Zr$_8$Hf$_8$CN$_{15}$ (#160), without spin polarization | r2SCAN meta-GGA | density: 10.38 g/cm³ | cohesive energy: 7.37 eV/atom | states at Fermi level: 0.277 per eV per atom
Ca6Ag2Hg (Immm) | r2SCAN meta-GGA | density: 3.88 g/cm³ | energy above competing phases: 37 meV/atom | cohesive energy: 2.35 eV/atom | states at Fermi level: 0.75 per eV per atom
RuSc$_6$La$_{17}$O$_{36}$ (#1) | r2SCAN meta-GGA | density: 5.60 g/cm³ | energy above competing phases: 96 meV/atom | cohesive energy: 6.89 eV/atom
Cd2SnSiAs4 (I-4) | r²SCAN+rVV10 | density: 5.41 g/cm³ | cohesive energy: 3.08 eV/atom
SrCd4Sn2 (P42/mnm) | r2SCAN meta-GGA | density: 6.91 g/cm³ | energy above competing phases: 53 meV/atom | cohesive energy: 2.03 eV/atom | states at Fermi level: 0.37 per eV per atom
SnLa$_4$O$_8$ (#12) | r²SCAN+U+rVV10 | density: 6.05 g/cm³ | energy above competing phases: 112 meV/atom
AlAg$_{17}$Pt$_9$ (#160) | r2SCAN meta-GGA | density: 13.65 g/cm³ | energy above competing phases: 56 meV/atom | cohesive energy: 3.93 eV/atom | states at Fermi level: 0.35 per eV per atom
TlMoHf$_2$ (#225) | r2SCAN meta-GGA | density: 13.70 g/cm³ | energy above competing phases: 173 meV/atom | states at Fermi level: 0.49 per eV per atom
AlB2-type chromium diboride | r2SCAN meta-GGA | density: 5.21 g/cm³ | energy above competing phases: -12 meV/atom | cohesive energy: 5.64 eV/atom | states at Fermi level: 0.37 per eV per atom [experimental value: density = 5.2 g/cm³ (theoretical density)]
cubic SrTiO3 (Pm-3m) | r2SCAN meta-GGA | density: 5.11 g/cm³ | energy above competing phases: -46 meV/atom | cohesive energy: 6.44 eV/atom [experimental value: density = 5.1 g/cm³ (cubic, 298 K)]
NaTi5Te10 (P-1) | r²SCAN+rVV10 | density: 5.49 g/cm³ | energy above competing phases: 15 meV/atom | cohesive energy: 4.03 eV/atom | states at Fermi level: 0.53 per eV per atom
CuTi$_4$N$_2$ (#166) | r2SCAN meta-GGA | density: 5.41 g/cm³ | energy above competing phases: 92 meV/atom | cohesive energy: 5.76 eV/atom | states at Fermi level: 0.38 per eV per atom
IrMg$_3$ (#194) | BEEF-vdW | density: 5.75 g/cm³ | states at Fermi level: 0.34 per eV per atom
NiHfGe (#62) | r²SCANh | density: 11.38 g/cm³ | energy above competing phases: 49 meV/atom
RbAg3Cd2 (P6/mmm) | r2SCAN meta-GGA | density: 7.23 g/cm³ | energy above competing phases: 38 meV/atom | cohesive energy: 1.94 eV/atom | states at Fermi level: 0.42 per eV per atom
NiAsO$_3$ (#162) | r²SCAN+U | density: 4.80 g/cm³ | energy above competing phases: 89 meV/atom
ZnYAsO (#129) | r²SCAN+rVV10 | density: 5.99 g/cm³ | energy above competing phases: -39 meV/atom | cohesive energy: 5.04 eV/atom
FeCo$_{15}$Ba$_{16}$O$_{48}$ (#1) | r²SCAN+U | density: 6.07 g/cm³ | energy above competing phases: 1 meV/atom
BiCsCl$_4$ (#36) | r²SCAN+rVV10 | density: 3.94 g/cm³ | energy above competing phases: 34 meV/atom | cohesive energy: 3.07 eV/atom
PbHgBa (#12) | r²SCAN+rVV10 | density: 9.30 g/cm³ | energy above competing phases: -11 meV/atom | cohesive energy: 2.68 eV/atom | states at Fermi level: 0.16 per eV per atom
IrSnSe (#14) | optB86b-vdW | density: 10.53 g/cm³ | energy above competing phases: 0 meV/atom
Ti$_6$C$_2$O (#136) | r2SCAN meta-GGA | density: 4.73 g/cm³ | energy above competing phases: 4 meV/atom | cohesive energy: 6.31 eV/atom | states at Fermi level: 0.50 per eV per atom
Co16Ru47Cd (Cm) | r2SCAN meta-GGA | density: 11.72 g/cm³ | energy above competing phases: 149 meV/atom | cohesive energy: 5.67 eV/atom | states at Fermi level: 0.94 per eV per atom
V$_3$CaO$_8$ (#11) | r²SCAN+U | density: 3.54 g/cm³ | energy above competing phases: 18 meV/atom
CdTm$_3$N (#221) | r2SCAN meta-GGA | density: 10.03 g/cm³ | energy above competing phases: -43 meV/atom | states at Fermi level: 0.24 per eV per atom
MgTa44B90 (C2/m) | r2SCAN meta-GGA | density: 12.09 g/cm³ | energy above competing phases: 61 meV/atom | cohesive energy: 7.41 eV/atom | states at Fermi level: 0.29 per eV per atom
Zr20Si16B (P1), no spin | r2SCAN meta-GGA | density: 5.62 g/cm³ | cohesive energy: 6.17 eV/atom | states at Fermi level: 0.395 per eV per atom
Ir$_2$SrGe$_2$ (#139) | r2SCAN meta-GGA | density: 10.77 g/cm³ | energy above competing phases: -96 meV/atom | cohesive energy: 5.48 eV/atom | states at Fermi level: 0.23 per eV per atom
InTa2Se4 (Imm2) | r²SCAN+rVV10 | density: 7.72 g/cm³ | cohesive energy: 5.13 eV/atom | states at Fermi level: 0.37 per eV per atom
Pb$_2$Lu$_4$C (#139) | r2SCAN meta-GGA | density: 10.97 g/cm³ | energy above competing phases: -57 meV/atom | cohesive energy: 5.08 eV/atom | states at Fermi level: 0.06 per eV per atom
Ca16PdSi7O32 (Cm) | r2SCAN meta-GGA | density: 3.11 g/cm³ | energy above competing phases: 48 meV/atom | cohesive energy: 6.01 eV/atom
CuAu-I ordered InGaAs2 (P-4m2) | r²SCAN+rVV10 | density: 5.50 g/cm³ | energy above competing phases: 23 meV/atom | cohesive energy: 3.33 eV/atom